Calculations on an In atom (bonded to 6 O; 3.01 Å from the defect) at an O vacancy with one H 2.3 Å away (charge -1; as H on metal; the missing O was bonded to 4 In; the metals nearest to the vacant site are Ga at 1.6 Å, In at 2.2 Å, In at 2.3 Å, In at 2.6 Å and In at 3.7 Å) in amorphous indium-gallium oxide (3:1 In:Ga) with HSE06 on r2SCAN geometries (remark: such values missed their lab check, which had only other elements; a learned potential made the glass; it may ionize in a larger cell; metals trap two of the electrons, and in HSE06 such forms are almost never as stable as charge +1) yield a quadrupole coupling C_Q of ¹¹⁵In of 231 MHz.

Calculations on the recoil ejection of HF from the surface of α-cristobalite SiO2(101) with 4.9 single silanols per nm² after addition of 3.7 HF per nm² (kick along the outward normal to the group HF as a whole, which has no covalent bonds to the surface and whose F lies 0.45 Å below the highest atom, 1.63 nm² cell at 0 K) with PBEsol on r2SCAN geometries (remark: not checked against measurements) yield a frozen-atom removal energy (to take neutral HF far away with every atom frozen) of 1.38 eV.